Simulation summary

Calculations on V₂AsO₆ (Pc) with r2SCAN+U yield a bulk modulus B of 242 GPa.
Calculations on GaAl₃O₆ (P321) with r2SCAN+U yield a V/N of 8.8 Å3/atom.
As measured, Sb2O5 (C2/c) has a density of 6.7 g/cm³ and a cohesive energy of 4.2 eV per atom. With r2SCAN+rVV10, we obtain for antimony pentoxide (C2/c) (treated as non-magnetic) a crystallographic density Dx of 6.73 g/cm^3 and a cohesive energy of 4.33 eV per atom.
Calculations on Ag2CuO(SeO3) (Pc) with r2SCAN+rVV10 yield a magnetic moment of 0.00 μB/atom.
Calculations on LiMnMoO₄F (C2/c) with r²SCAN yield a maximum magnetic moment on an individual atom of 4.11 Bohr magnetons, a spontaneous magnetization of 0.00 T and an energetic preference for ferromagnetism over the lowest-lying alternative ordering of -35 meV per magnetic atom.
With r²SCAN, we obtain for Nb₃Mn₃ZnGeSi (P-6) a V/N of 15.2 Å3/atom.
Calculations on Pd2AuGaO5 (P-1) with r²SCAN yield a ΔEf of -0.80 eV per atom.
Calculations on LiUVO₆ (P2₁/c) with r²SCAN yield a calculated smallest direct gap of 2.40 eV.